Simulation summary

[CCSD(T)//ωB97X-D3(BJ)] gas-phase dissociative electron attachment e⁻ + MgH(NMe2) → MgH + NMe2⁻ (remark: not checked against measurements): minimum energy thermochemically required for the reaction at 0 K = 2.51 eV
[r²SCAN with half a core hole] amorphous phase of In-Ga-Zn-O with 1:1:4 cation stoichiometry, O atom (neighbours Zn at 1.87 Å (which has 4 O), Zn at 1.89 Å (4 O), Zn at 1.89 Å (5 O); 1.98 Å from the defect) at an O vacancy (charge +2; the missing O was bonded to 1 Ga and 3 Zn; nearest metals Zn at 1.8 Å, Zn at 2.3 Å, Zn at 2.3 Å, Ga at 2.3 Å and Ga at 3.2 Å), spectral broadening 1 eV, measured ZnO peak used as the energy calibration standard (remark: such values missed their lab check; a learned potential made the glass; includes a lasting rearrangement of the glass): leading-edge position of the O K-edge XAS at σ_abs = 0.25 Mb = 531.22 eV, O K-edge XAS centroid (528–548 eV) = 538.63 eV, photon energy of the 1st of 3 absorption maxima at the oxygen K edge = 535.7 eV, hν at the 2nd of 3 O K-edge absorption maxima = 542.5 eV, energy position of peak 3 of 3 in the O K-edge absorption spectrum = 545.9 eV